DFT results

Compound & Space group & Case & Theory & Total nitrogen spin population [electrons] & Total oxygen spin population [electrons] & Total silicon spin population [electrons] \\
\hline
α-quartz SiO$_2$ & P3$_2$21 & N$_{\mathrm{i}}$ defect, charge 0, spin 1/2, about C1 symmetry & r2SCAN on HSE06 geometries & 0.37 & 0.61 & 0.02 \\